Calculated properties

gunningite (ZnSO4·H2O), (0 1 0)-oriented surface, outermost layer 2 O, subsurface 2 H
functional: DFT-r2SCAN
filled surface states above valence top: 0.67 eV
empty surface states below conduction bottom: 0.32 eV
tensile surface stress averaged over directions: 1.7 N/m

CuYCaTeSe2 (Cmcm, No. 63), calcium-site vacancy (V_Ca), in the growth that favours it most
functional: r2SCAN+rVV10 with HSE06 band edges
formation energy with Fermi level at valence band top (charge 0): 1.55 eV
formation energy with Fermi level at valence band top (charge -1): 1.59 eV
formation energy with Fermi level at valence band top (charge -2): 1.72 eV

NiLaO3 (Pnma, No. 62), (0 0 1)-oriented surface, outermost layer 2 O, subsurface O
functional: DFT-r2SCAN
surface energy: 1.40 J/m2

Mg2SnGeN4 (Pmn21), Ge vacancy, in equilibrium with the phases into which the crystal would decompose
functional: r2SCAN with HSE06 band edges
formation energy with Fermi level in mid gap: 5.24 eV

Mo2Se3S (P3m1), S vacancy
functional: DFT-HSE06
transition level above valence band (0/-1): 0.78 eV
transition level below conduction band (0/-1): 0.44 eV

zinc-blende AlAs, gallium diffusing interstitially, q=+1
functional: RPA+ on HSE06's orbitals
migration barrier (in all three dimensions): 1.28 eV

Ga1.75Sb0.25O3 (C2/m, No. 12), random alloy
functional: DFT-HSE06
remark: The cell didn't keep the structure that is given, since its atoms moved up to 1.1 Å from their sites, so its values are those of a distorted form
computed band gap with spin-orbit coupling: 2.51 eV

diamond cubic Si (Fd-3m, No. 227), substitutional selenium (Se_Si), in the growth that favours it most
functional: r2SCAN with HSE06 band edges
remark: further charges may be stable
formation energy with Fermi level in mid gap: 1.97 eV

AlMn2C (P63/mmc, No. 194), (0001)-oriented surface, outermost layer Mn, subsurface C
functional: DFT-r2SCAN
work function: 4.73 eV

CaGe2O5 (P-1, No. 2), (1 0 0)-oriented surface, outermost layer O, subsurface Ca, from the bulk band edges
functional: DFT-r2SCAN
ionization energy: 7.70 eV

SiSeS (C2/m, No. 12), (1 0 0)-oriented surface, outermost layer Se, subsurface S
functional: r2SCAN+rVV10
tensile surface stress averaged over directions: 0.0 N/m

BaPt5 (P6/mmm), (0001) surface, ending in half a plane of BaPt2 over 3 Pt
functional: DFT-r2SCAN
tensile surface stress averaged over directions: 2.7 N/m